Calculations on Ca₂La₂Pd₂CuAg in Cm with HISS yield a mean atomic volume of 26.2 Å3/atom.
With DFT (PBEsol), we obtain for the (100) surface of Tl4InBr5 in I4/m (20.7 Å film) an ionization energy of 5.04 eV.